Calculated properties

crystal, symmetry, system, method, band gap in RPBE [eV]
HfZr5N6, "C2/m, #12", compare: mixture, RPBE, 0.00
Zr2AlC MAX phase, "P63/mmc, #194", compare: mixture, RPBE, 0.00